Simulation summary

PBEsol predicts that tetragonal CoSr2O3Cl (P4/nmm, #129) (moments aligned ferromagnetically) has a formation energy of -2.18 eV per atom. LDA predicts that Sc2In3YP6 (P3m1) has a formation energy of -0.75 eV per atom. LDA predicts that monoclinic HfBaSb2O8 (C2/m, #12) (remark: doubtful: it includes the strain energy of another functional's geometry) has a formation energy of -2.31 eV per atom. MACE-MPA-0 (machine-learned potential) predicts that orthorhombic PbFeHf2 (Cmcm, #63) has a formation energy of -0.03 eV per atom. vdW-DF3-opt2 predicts that tetragonal ordered AuCd0.5Zn0.5 (P4/mmm, #123) (initial space group Cmmm) (remark: doubtful: it includes the strain energy of another functional's geometry) has a formation energy of -0.15 eV per atom. BEEF-vdW predicts that trigonal Sn2TeSe6 (P-31m, #162) has a formation energy of -0.22 eV per atom. PBEsol gives tetragonal CrWSe6 (P4/nmm, #129) a formation energy of 0.26 eV per atom. r2SCAN predicts that rhombohedral Te7O6F30 (R-3, #148) (remark: doubtful: it includes the strain energy of another functional's geometry) has a formation energy of -1.95 eV per atom. HSE06+D3(BJ) predicts that monoclinic ZrCu2S3 (P21/m, #11) (remark: doubtful: it includes the strain energy of another functional's geometry) has a formation energy of -0.99 eV per atom. optB88-vdW gives rhombohedral Mo2Ti2C3 (R-3m, #166) (remark: doubtful: it includes the strain energy of another functional's geometry) a formation energy of -0.40 eV per atom. HSE06 gives hexagonal AlPd2Y (P63/mmc, #194) a formation energy of -1.10 eV per atom. r2SCAN gives tetragonal Mn3Ni5 (I4/mmm, #139) a formation energy of -0.19 eV per atom.